Crystal  System  Theory  Remark  Result
initially bare monoclinic HfO2(-111), after replacing 10.7 O per nm² by 2 F each  reaction O(surface) + 2 HF(g) → 2 F(surface) + H2O(g), 1.31 nm² cell  HSE06//r2SCAN+rVV10  not checked against measurements; a rebuilt layer, which a real surface needn't reach  mean reaction energy (from zero up to this coverage) -1.44 eV; mean reaction energy (from 6.9 per nm² up to this coverage) -1.08 eV
fluorinated ZrO2(-111) (monoclinic, rearranged, with F) following O → 2 F substitution at 0.8 sites/nm²  reaction O(surface) + F2(g) → 2 F(surface) + 1/2 O2(g), 1.33 nm² cell  RPBE//r2SCAN+rVV10  not checked against measurements; a rebuilt layer, which a real surface needn't reach  mean reaction energy (from zero up to this coverage) -3.40 eV
hydroxylated β-Ga2O3(010) (starting terminal/bridging OH = 5.8/5.8 nm⁻²) with Cl substituting for OH at a coverage of 0.7 Cl nm⁻²  reaction OH(surface) + HCl(g) → Cl(surface) + H2O(g), 1.37 nm² cell  RPBE//r2SCAN+rVV10  not checked against measurements  mean reaction energy (from zero up to this coverage) -0.55 eV
rearranged form of bare β-Si3N4(0001), after replacing 4.0 N per nm² by 3 Cl each  reaction N(surface) + 3 HCl(g) → 3 Cl(surface) + NH3(g), 1.50 nm² cell  r2SCAN+rVV10  not checked against measurements; a rebuilt layer, which a real surface needn't reach; its edge-sharing tetrahedra may be unusually reactive  mean reaction energy (from zero up to this coverage) -3.80 eV; mean reaction energy (from 2.7 per nm² up to this coverage) -0.64 eV
Si(111), with one Cl on each top Si atom, after adsorbing 10.4 Cl per nm²  reaction Cl(g) → Cl(surface), 1.15 nm² cell  r2SCAN+rVV10  this method missed its lab check on metals; a rebuilt layer, which a real surface needn't reach  mean reaction energy (from zero up to this coverage) -2.80 eV
surface obtained from fluorinated wurtzite ZnO(0001) (bridging F density 5.6 nm⁻²) by substituting 2 F per O at a density of 0.9 O nm⁻²  reaction O(surface) + 2 HF(g) → 2 F(surface) + H2O(g), 1.08 nm² cell  RPBE//r2SCAN+rVV10  not checked against measurements; a rebuilt layer, which a real surface needn't reach; the polar slab has an unscreened field  mean reaction energy (from zero up to this coverage) -1.37 eV
initially bare anatase TiO2(101), after replacing 1.7 O per nm² by 2 F each  reaction O(surface) + 2 HF(g) → 2 F(surface) + H2O(g), 1.16 nm² cell  r2SCAN+rVV10  not checked against measurements  mean reaction energy (from zero up to this coverage) -1.56 eV; mean reaction energy (from 0.9 per nm² up to this coverage) -1.57 eV
rearranged form of amorphous InGaZnO4 with OH, after replacing 0.9 OH per nm² by F  reaction OH(surface) + HF(g) → F(surface) + H2O(g), 1.16 nm² cell  HSE06//r2SCAN+rVV10  not checked against measurements; one patch of a glass that a learned potential made  mean reaction energy (from zero up to this coverage) -0.44 eV
Cl-adsorbed InP(110) (θ = 10.9 Cl/nm², initially adsorbate-free surface)  reaction Cl(g) → Cl(surface), 1.47 nm² cell  HSE06//r2SCAN+rVV10  r2SCAN+rVV10 missed its lab check on metals; a rebuilt layer, which a real surface needn't reach  mean reaction energy (from zero up to this coverage) -2.77 eV
initially bare rutile SnO2(110) surface at HCl coverage of 2.3 nm⁻²  reaction HCl(g) → HCl(surface, split or whole), 1.29 nm² cell  r2SCAN+rVV10  not checked against measurements; sensitive to the slab's thickness  mean reaction energy (from zero up to this coverage) -2.46 eV; mean reaction energy (from 1.6 per nm² up to this coverage) -2.35 eV
(111) surface of cubic bixbyite In2O3, initially clean, following adsorption of 5.1 HF nm⁻²  reaction HF(g) → HF(surface, split or whole), 1.78 nm² cell  HSE06//r2SCAN+rVV10  not checked against measurements; a rebuilt layer, which a real surface needn't reach  mean reaction energy (from zero up to this coverage) -1.30 eV; mean reaction energy (from 3.4 per nm² up to this coverage) -1.02 eV
(0001) surface of GaN, three quarters of its topmost gallium atoms capped by NH2 and the remainder by NH3, after exchanging 1.0 NH2 per square nanometer for fluorine  reaction NH2(surface) + 1/2 F2(g) → F(surface) + 1/2 N2(g) + H2(g), 1.05 nm² cell  RPBE//r2SCAN+rVV10  not checked against measurements; the polar slab has an unscreened field  mean reaction energy (from zero up to this coverage) -3.43 eV
AlN(10-10), with one OH on each top Al and one H on each top N, after adsorbing 8.6 HF per nm²  reaction HF(g) → HF(surface, split or whole), 0.93 nm² cell  RPBE//r2SCAN+rVV10  not checked against measurements; a rebuilt layer, which a real surface needn't reach; the starting surface has a lower form  mean reaction energy (from zero up to this coverage) -1.52 eV; mean reaction energy (from 6.5 per nm² up to this coverage) -0.81 eV
H-adsorbed NiAl(110) (θ = 8.7 H/nm², initially adsorbate-free surface)  reaction 1/2 H2(g) → H(surface), 0.92 nm² cell  rev-vdW-DF2//r2SCAN+rVV10  r2SCAN+rVV10 missed its lab check  mean reaction energy (from zero up to this coverage) -0.23 eV; mean reaction energy (from 4.3 per nm² up to this coverage) -0.17 eV
Si0.5Ge0.5(100)-(2×1), initially with one H on each dimer atom, in which 6.5 H per nm² have been swapped for Cl  reaction H(surface) + 1/2 Cl2(g) → Cl(surface) + 1/2 H2(g), 1.23 nm² cell  rev-vdW-DF2//r2SCAN+rVV10  r2SCAN+rVV10 missed its lab check on metals; one random arrangement of the alloy  mean reaction energy (from zero up to this coverage) -1.58 eV
TiN(111), with a full layer of O in the places of the next N, after adsorbing 12.9 F per nm²  reaction HF(g) → F(surface) + 1/2 H2(g), 0.93 nm² cell  RPBE//r2SCAN+rVV10  not checked against measurements; a rebuilt layer, which a real surface needn't reach  mean reaction energy (from zero up to this coverage) -0.56 eV
N/Al(111) with 7.3 N atoms nm⁻² adsorbed on the originally clean surface  reaction 1/2 N2(g) → N(surface), 0.83 nm² cell  rev-vdW-DF2//r2SCAN+rVV10  r2SCAN+rVV10 missed its lab check; a rebuilt layer, which a real surface needn't reach  mean reaction energy (from zero up to this coverage) -1.65 eV; mean reaction energy (from 4.8 per nm² up to this coverage) -1.76 eV
rearranged configuration of a-SiO2 with surface OH after HCl adsorption at 5.5 molecules/nm²  reaction HCl(g) → HCl(surface, split or whole), 1.45 nm² cell  RPA@PBEsol//r2SCAN+rVV10  not checked against measurements; a rebuilt layer, which a real surface needn't reach; one patch of a glass that a learned potential made  mean reaction energy (from zero up to this coverage) -0.26 eV
(111) surface of cubic bixbyite Y2O3, initially clean, following adsorption of 6.2 HF nm⁻²  reaction HF(g) → HF(surface, split or whole), 1.94 nm² cell  RPBE//r2SCAN+rVV10  not checked against measurements; a rebuilt layer, which a real surface needn't reach  mean reaction energy (from zero up to this coverage) -1.69 eV; mean reaction energy (from 4.6 per nm² up to this coverage) -1.20 eV
initially bare Cu(111), after adsorbing 4.6 F per nm²  reaction HF(g) → F(surface) + 1/2 H2(g), 0.66 nm² cell  rev-vdW-DF2//r2SCAN+rVV10  r2SCAN+rVV10 missed its lab check  mean reaction energy (from zero up to this coverage) -0.09 eV
N/Mo(100) with 5.1 N atoms nm⁻² adsorbed on the originally clean surface  reaction NH3(g) → N(surface) + 3/2 H2(g), 0.79 nm² cell  rev-vdW-DF2//r2SCAN+rVV10  r2SCAN+rVV10 missed its lab check; r2SCAN+rVV10's magnetism here may be an artefact  mean reaction energy (from zero up to this coverage) -1.74 eV
Cl/Ru(0001) with 15.9 Cl atoms nm⁻² adsorbed on the originally clean surface  reaction HCl(g) → Cl(surface) + 1/2 H2(g), 0.76 nm² cell  rev-vdW-DF2//r2SCAN+rVV10  r2SCAN+rVV10 missed its lab check; a rebuilt layer, which a real surface needn't reach  mean reaction energy (from zero up to this coverage) -0.54 eV
originally bare (0001) face of alpha-Al2O3 after uptake of 2.9 HBr molecules per square nanometer  reaction HBr(g) → HBr(surface, split or whole), 1.37 nm² cell  r2SCAN+rVV10  not checked against measurements  mean reaction energy (from zero up to this coverage) -2.19 eV; mean reaction energy (from 0.7 per nm² up to this coverage) -2.17 eV
Ge(100)-p(2×2) + 18.8 O/nm², adsorbed on the bare buckled-dimer surface  reaction H2O(g) → O(surface) + H2(g), 1.28 nm² cell  r2SCAN+rVV10  this method missed its lab check on metals; a rebuilt layer, which a real surface needn't reach  mean reaction energy (from zero up to this coverage) -0.26 eV
H/Ni(110) with 23.6 H atoms nm⁻² adsorbed on the originally clean surface  reaction 1/2 H2(g) → H(surface), 0.68 nm² cell  rev-vdW-DF2//r2SCAN+rVV10  r2SCAN+rVV10 missed its lab check; its electronic state is in doubt  mean reaction energy (from zero up to this coverage) -0.37 eV; mean reaction energy (from 17.7 per nm² up to this coverage) -0.20 eV
initially clean (100) surface of MgO after 5.7 O per nm² have each been replaced by 2 Cl  reaction O(surface) + 2 HCl(g) → 2 Cl(surface) + H2O(g), 1.41 nm² cell  rev-vdW-DF2//r2SCAN+rVV10  not checked against measurements; a rebuilt layer, which a real surface needn't reach  mean reaction energy (from zero up to this coverage) -0.94 eV; mean reaction energy (from 2.8 per nm² up to this coverage) -0.88 eV
initially bare GaAs(110), after adsorbing 8.9 Cl per nm²  reaction Cl(g) → Cl(surface), 1.35 nm² cell  RPBE//r2SCAN+rVV10  r2SCAN+rVV10 missed its lab check on metals; a rebuilt layer, which a real surface needn't reach  mean reaction energy (from zero up to this coverage) -2.72 eV
Cl/W(110) with 10.6 Cl atoms nm⁻² adsorbed on the originally clean surface  reaction HCl(g) → Cl(surface) + 1/2 H2(g), 0.85 nm² cell  rev-vdW-DF2//r2SCAN+rVV10  r2SCAN+rVV10 missed its lab check  mean reaction energy (from zero up to this coverage) -1.56 eV